compound & space group & system & functional & remark & result \\
\hline
the gas-phase dissociative electron attachment e⁻ + Ta(NH2)5 → Ta(NH2)4 + NH2⁻ & - & - & r²SCAN-D4//ωB97X-D3(BJ) & not checked against measurements & thermochemical threshold at 0 K 3.02 eV \\
a-InGaZnO$_4$ (cooling rate 3 K/ps) & - & Zn atom (bonded to 5 O; to 4 O without the defect; 3.73 Å from the defect) at interstitial H (charge -1; as a hydroxyl; nearest metals Ga at 2.4 Å, Zn at 2.5 Å, Zn at 2.6 Å, In at 2.7 Å and In at 2.8 Å) & r2SCAN & such values missed their lab check; a learned potential made the glass; metals trap two of the electrons, and in HSE06 such forms are almost never as stable as charge +1; includes a lasting rearrangement of the glass; the sign means little, as η is near 1 & electric quadrupole interaction constant C_Q(⁶⁷Zn) -9.8 MHz; η$_Q$ 0.92 \\
non-crystalline In-Zn oxide of metal composition In:Zn = 5:1 & - & In atom (bonded to 6 O; to 5 O without the defect; 2.64 Å from the defect) at interstitial H (charge -1; as a hydroxyl; nearest metals Zn at 2.5 Å, In at 2.6 Å, In at 2.8 Å, In at 2.9 Å and In at 2.9 Å) & HSE06 on r²SCAN geometries & such values missed their lab check, which had only other elements; a learned potential made the glass; it may ionize in a larger cell; metals trap two of the electrons, and in HSE06 such forms are almost never as stable as charge +1; includes a lasting rearrangement of the glass & C_Q (e²qQ/h) of ¹¹⁵In 144 MHz \\
adsorbate-free Cu(111) & - & C atom (in C5H5Mg; bonded to H, 2 C and Mg; one of 5 alike) of reacted MgCp2 (split into C5H5Mg (on Cu) and C5H5 (on Cu)), coverage 1.14 per nm² & r²SCAN on r²SCAN+rVV10 geometries & other products may be lower; a charge-transfer final state, so the main line may lie higher & QTAIM charge of C in the presence of the core hole, including the hole's charge -1.29 e; core-hole-induced increase in the adsorbate's Bader electron count (overestimates CT) 0.60 \\
As substitutional at the In site of freestanding single-layer InSe & - & - & r²SCAN+rVV10 & such values missed their lab check & (2+/+) level relative to the valence band maximum -0.09 eV; (2+/+) level's depth below the conduction band minimum 2.16 eV; (+2/+1) charge transition level relative to the vacuum level -6.36 eV; (+/0) level relative to the valence band maximum 0.54 eV; (+/0) level's depth below the conduction band minimum 1.53 eV; (+1/0) charge transition level relative to the vacuum level -5.73 eV \\
silicon dangling bond back-bonded to three oxygen atoms near the interface of SiO$_2$ with Si$_{0.75}$Ge$_{0.25}$(001) coherently strained to Si & - & 3.6 Å into the amorphous SiO2 from interface 2, total charge 0, reaction: Si• + H2 → Si-H + H & r2SCAN & one path at one site in one model; the products have a lower arrangement; the same calculation in HSE06 missed its lab check & E$_{TS}$ − E$_{FS}$ 0.07 eV; reaction energy (negative = exothermic) 0.39 eV \\
4H-SiC(0001), with one H on each top Si atom, after adsorbing 8.1 H per nm² & - & 0.98 nm² cell & r²SCAN+rVV10 & a rebuilt layer, which a real surface needn't reach; from a provisional projection; on the hexagonally stacked one of this polytype's two terraces & average H–C ICOHP of added H bonded to 1 C -8.63 eV; avg. H-C bond order from ICOBI, added H on 1 C 0.91 \\
beta-Si3N4 & P63/m & Pt on Si's site, net spin 1 μB at charge -1 and 0 μB at charge -2 & r2SCAN & the spin is unsure; such energies were too low in their lab check & vertical emission energy for recombination of a conduction band electron with the defect in charge state -1 1.50 eV; optical ionization energy (vertical) for electron detrapping from charge -2 3.27 eV; vertical photoluminescence energy for hole capture at charge -2 1.71 eV; vertical photoionization energy for hole emission from charge state -1 3.49 eV \\
wurtzite OZn & - & - & r²SCAN + 3- and 4-phonon and isotope scattering & not checked against measurements & mean phonon relaxation rate 1/τ (T = 300 K, f = 1.5 THz) 14 ns⁻¹; mean phonon relaxation rate 1/τ (T = 300 K, f = 2 THz) 22 ns⁻¹; mean phonon relaxation rate 1/τ (T = 300 K, f = 3 THz) 72 ns⁻¹; mean phonon relaxation rate 1/τ (T = 300 K, f = 4 THz) 120 ns⁻¹ \\
Al$_3$Ti & I4/mmm, no. 139 & W-on-Al substitution (W$_{Al}$), the 4d Al site, D022 structure & PBEsol + defect scattering theory & not checked against measurements & direction-averaged residual resistivity per atomic percent in the dilute limit 45.6 μΩ cm per at.% \\
cleavage of hydrogen from surface-bound CH$_3$CHCH, with CH$_2$CHCH and H both staying adsorbed, on CoSi$_2$(111) terminated by silicon & - & - & harmonic transition-state theory on RPBE//rev-vdW-DF2 & - & log10 of the forward rate coefficient in s⁻¹ at 200 °C 1.0; log10 of the forward rate coefficient in s⁻¹ at 300 °C 3.1; log10 of the forward rate coefficient in s⁻¹ at 400 °C 4.6; base-10 logarithm of the per-site reverse rate constant in s⁻¹ at 300 °C and unit coverages 5.6 \\
gaseous GeMe(OH)2 & - & name: dihydroxo(methyl)germanium & r²SCAN-D4//ωB97X-D3(BJ) & not checked against measurements & vertical ionisation energy (VIE) 8.05 eV; adiabatic IE 7.03 eV; vertical electron affinity EA_v 0.95 eV; adiabatic EA 1.72 eV; vertical electron detachment energy of the anion 2.32 eV \\
hydroxylated m-ZrO$_2$($\bar{1}$11), bridging OH coverage 4.5 nm⁻² & - & HfI4 adsorbed, 1.33 nm² cell & optB88-vdW//r²SCAN+rVV10 & not checked against measurements; includes a rearrangement of the surface & ΔE$_{ads}$ for the molecularly adsorbed state (negative = stable) -2.96 eV \\
a Si dangling bond (backed by two Si and one O) near the interface of HfSiO4 on Si(001) & - & 0.6 Å into the Si from interface 2, the lower (001) face of Si against HfSiO4 & TASK & one site in one model; one charge is only metastable; a nearby site is lower; a lower state of another sort isn't counted; the same calculation in HSE06 failed its lab check & ε(0/-1) − E$_{VBM}$, Si 1.12 eV \\
adsorbed Ru(CO)$_2$ on Al-terminated RuAl(100) & - & - & RPBE//rev-vdW-DF2 & the same calculation in rev-vdW-DF2 missed its lab check & ΔE$_{form}$ (ref. Ru(s), CH$_4$(g), H$_2$O(g), H$_2$(g)) 2.64 eV \\
bare Mo(110) & - & reaction [O]* + MoCl5 → Cl* + [O]MoCl4 at a full inhibitor layer of CF3COOH (bound by CF3COOH → C2OF3* + O* + ½ H2; 3.9 per nm²), 1.54 nm² cell, gas at 10 Pa & transition-state theory on rev-vdW-DF2//r²SCAN+rVV10 & not checked against measurements; with estimated vibrations & Arrhenius activation energy for reaction from the adsorbed state (400 °C) 0.62 eV; base-10 logarithm of the unimolecular rate constant from the adsorbed state in s⁻¹ at 400 °C 7.3; log10 of the back-reaction rate constant in s⁻¹ at 400 °C 11.8; log10 of the reaction probability at 400 °C -6.4 \\